First-principles data

Crystal  Symmetry  Case  Theory  Result
CsKZn2As2 (cesium potassium zinc arsenide)  P-3m1  (11-20) slab, 10.5 Å film  TASK  E_vac − E_VBM 3.41 eV
HgInCl (mercury indium chloride)  I4/mmm  indium-site zinc, 1 in 10  r²SCAN+SOC  DOS within ~0.4 eV of EF 0.112 states/eV per atom
ordered Mg0.875Zn0.125O  P4/mmm  neutral oxygen vacancy defect (site 1 of 4), 32-atom cell  MN15  theoretical largest energy gap near the Fermi level 4.699 eV; theoretical HOMO-LUMO gap 4.699 eV
RbAgO2 (rubidium silver oxide)  C2/c  (100) slab, 6.5 Å film  hybrid DFT (HSE06)  theoretical band-gap energy 2.89 eV
Fe4CoPdNi2  I4mm  -  DFT (PBEsol)  DOS within ~0.2 eV of EF 0.803 states/eV per atom; spin polarization near EF -48.67 %; G_VRH 89.83 GPa; Young's modulus (Voigt–Reuss–Hill average) 235.9 GPa; elastic stiffness c11 264.7 GPa; elastic stiffness c12 180.1 GPa
LaAuAs (lanthanum gold arsenide)  P63/mmc  (11-20) slab, 8.8 Å film  hybrid DFT (HSE06)  theoretical band-gap energy 0.00 eV
ZnIn2S4  -  sheet  BLYP  theoretical HOMO-LUMO gap 0.000 eV
Hf5BN4  I4/m  nitrogen-site selenium, 1 in 12  DFT (r2SCAN)  unit cell dimension a 7.376 Å; cell length c 4.627 Å; average nearest-neighbor distance at the 6-coordinate dopant site 2.542 Å; relative change in volume per atom 4.556 %
Au2Cu2SnBi intermetallic  I4mm  (100) slab, 8.4 Å film  hybrid DFT (HSE06)  theoretical band-gap energy 0.00 eV
Cu8In  I4/mmm  (100) surface, 3.9 Å film  DFT (LDA)  DOS within ~0.2 eV of EF 0.325 states/eV per atom
W3Al8 intermetallic  C2/m  (100) slab, 4.5 Å film  DFT (PBEsol)  γ_surf 2.22 J/m^2
Sr3Sc4O9 (strontium scandium oxide)  R3  scandium-site tin (site 2 of 4), 1 in 8  DFT (r2SCAN)  unit cell dimension a 5.706 Å; cell length c 23.76 Å; average nearest-neighbor distance at the 6-coordinate dopant site 2.293 Å; relative change in volume per atom 1.895 %